amorphous InGaZnO4 of low density (5.53 g/cm³), In atom (bonded to 6 O at 2.06 to 2.40 Å), defect-free, quenched sample 6 by HSE06 on r2SCAN geometries (remark: such values missed their lab check, which had only other elements; a learned potential made the glass) → ¹¹⁵In quadrupolar coupling constant C_Q 216 MHz
amorphous mixed oxide of indium, gallium and zinc in the atomic proportions 2:1:1, In atom (bonded to 5 O at 2.08 to 2.19 Å) (the higher in coupling of 2 such), pristine structure from quench run 1 by r2SCAN with semicore states (remark: such values missed their lab check, which had only other elements; a learned potential made the glass) → ¹¹⁵In quadrupolar coupling constant C_Q -156 MHz
amorphous In-Ga mixed oxide with a molar In-to-Ga ratio of 3:1, In atom (with a share of the trapped electrons; neighbours O at 2.04, 2.10 and 2.13 Å; nearest metal Ga at 2.50 Å; 3.95 Å from the defect) at interstitial H (charge -1; as a hydroxyl; nearest metals Ga at 2.5 Å, Ga at 2.5 Å, In at 2.5 Å, In at 2.6 Å and In at 2.7 Å) by LAK on r2SCAN geometries (remark: such values missed their lab check, which had only other elements; a learned potential made the glass; metals trap two of the electrons, and in HSE06 such forms are almost never as stable as charge +1) → ¹¹⁵In quadrupolar coupling constant C_Q 358 MHz, quadrupolar asymmetry parameter η_Q 0.77
amorphous mixed oxide of indium, gallium and zinc in the atomic proportions 4:1:1, In atom (bonded to 5 O; 3.85 Å from the defect) at interstitial H (charge -1; as H on metal; nearest metals In at 1.9 Å, In at 2.1 Å, In at 2.9 Å, In at 3.0 Å and Zn at 3.4 Å) by DFT (r2SCAN) (remark: such values missed their lab check, which had only other elements; a learned potential made the glass; usually not the lowest form at this charge) → ¹¹⁵In quadrupolar coupling constant C_Q -140 MHz, quadrupolar asymmetry parameter η_Q 0.66
amorphous mixed oxide of indium, gallium and zinc in the atomic proportions 10:1:1, In atom (bonded to 6 O; 2.54 Å from the defect) at interstitial H (charge +1; as a hydroxyl; nearest metals In at 2.5 Å, In at 2.6 Å, In at 2.6 Å, In at 2.9 Å and In at 3.1 Å) by HSE06 on r2SCAN geometries (remark: such values missed their lab check, which had only other elements; a learned potential made the glass) → ¹¹⁵In quadrupolar coupling constant C_Q -167 MHz
amorphous In-Ga-Zn oxide (In:Ga:Zn = 2:1:3), In atom (bonded to 5 O at 2.05 to 2.21 Å), defect-free, quenched sample 1 by r2SCAN with semicore states (remark: such values missed their lab check, which had only other elements; a learned potential made the glass; the sign means little, as η is near 1) → ¹¹⁵In quadrupolar coupling constant C_Q 312 MHz
amorphous mixed oxide of indium, gallium and zinc in the atomic proportions 3:1:2, In atom (bonded to 5 O; 3.78 Å from the defect) at an O vacancy holding two H (charge 0; as two H on metals; the missing O was bonded to 2 In and 1 Ga; nearest metals In at 1.8 Å, Ga at 2.1 Å, In at 2.4 Å, Ga at 3.1 Å and Zn at 3.4 Å) by HSE06 on r2SCAN geometries (remark: such values missed their lab check, which had only other elements; a learned potential made the glass; includes a lasting rearrangement of the glass) → ¹¹⁵In quadrupolar coupling constant C_Q -408 MHz
amorphous In-Ga-Zn oxide (In:Ga:Zn = 2:2:1), In atom (bonded to 6 O at 2.09 to 2.33 Å), defect-free, quenched sample 3 by DFT (r2SCAN) (remark: such values missed their lab check, which had only other elements; a learned potential made the glass) → ¹¹⁵In quadrupolar coupling constant C_Q -149 MHz, quadrupolar asymmetry parameter η_Q 0.73